Calculated properties

| formula | symmetry | method | lattice parameter a [Å] | unit-cell edge length b [Å] | unit-cell parameter c [Å] | D$_{calc}$ [g/cm^3] | mean NN distance [Å] | lattice parameter β (conventional cell) [degrees] |
|---|---|---|---|---|---|---|---|---|
| TiSnSe4 | P2/m | PBE+D3(BJ) | 5.860 | 3.638 | 6.587 | 5.704 | 2.595 | 90.23 |